Computed values

According to PBE, hexagonal Ga$_{3}$Re$_{2}$Sc$_{3}$ (P6$_{3}$/mcm) has an atomic volume of 17.4 A^3/atom.
According to r²SCAN+rVV10 with independent particles and HSE06's gap, Ca2ZnN2 (I4/mmm) has an ε$_{∞}$ (IPA) of 5.68, a spread in the absorption edge across light polarizations of 0.04 eV, a maximum theoretical power conversion efficiency (PCE) of a solar absorber layer 500 nm thick of 6.7 % and an optical absorption coefficient α at 589 nm of 0.03 per μm.
At the r²SCAN+rVV10 level, β-tellurium trioxide (remark: or more) shows a splitting between the lowest and next conduction bands at the conduction band minimum of 5.00 eV.
At the r²SCAN+rVV10 level, triclinic GeRbS$_{5}$Ta (P$\bar{1}$) shows a net magnetic moment μ of 0.00 μ_B/atom.
At the r²SCAN+rVV10 level, orthorhombic C$_{2}$LaRh (Amm2) shows a net magnetic moment μ of 0.00 μ_B/atom.
According to r2SCAN, monoclinic Ca$_{6}$GeO$_{18}$Ti$_{5}$ (P2$_{1}$/c) has a net magnetic moment μ of 0.00 μ_B/atom.
According to r²SCAN+D4, cubic silicon dicarbodiimide (Si(CN$_{2}$)$_{2}$) (Pn$\bar{3}$m) has an enthalpy of formation of -0.21 eV per atom.
According to r²SCAN+rVV10, monoclinic lithium tetraiodoaluminate (LiAlI$_{4}$) (Pc) has an enthalpy of formation of -0.97 eV per atom.
According to r2SCAN, rhombohedral Li$_{6}$RhSr (R$\bar{3}$m) has a frequency of the highest optical mode at q = 0 neglecting LO–TO splitting of 414 cm-1, a lowest optical phonon frequency of 52 cm-1 and a Sr vibrational wavenumber (in phase with its own images) of 57 cm-1.
At the r²SCAN+rVV10 level, tetragonal I3 La1 Pb1 Sr2 (P4/mmm) shows an atomic volume of 41.2 A^3/atom.
At the PBEsol with the coupling to phonons level, cubic Ba$_{2}$BiCd (Fm$\bar{3}$m) shows an electronic specific heat coefficient γ of 19.77 mJ/(mol K²).
According to r2SCAN, orthorhombic AsNa (P2$_{1}$2$_{1}$2$_{1}$) has a static relative permittivity of 13.9.
According to r2SCAN, tetragonal O$_{4}$PbV (I4$_{1}$/amd) has an enthalpy of formation of -1.87 eV per atom.
According to r2SCAN, cubic NeP$_{12}$Rh$_{4}$ (Im$\bar{3}$) has a bulk modulus B$_{0}$ of 162 GPa.
According to r2SCAN, tetragonal BaO$_{8}$PbW$_{2}$ (I$\bar{4}$) has a Debye average elastic wave velocity (v$_{m}$) of 1.87 km s⁻¹, a maximum speed of sound in any direction of 4.21 km s⁻¹, a slowest speed of sound in any crystal direction of 0.88 km s⁻¹, a polycrystalline specific acoustic impedance ρv_L of 26.5 MRayl and a minimum lattice thermal conductivity at 300 K (Cahill model) of 0.58 W m-1 K-1.
According to HSE06, roquesite (copper indium sulfide) has a net magnetic moment μ of 0.00 μ_B/atom.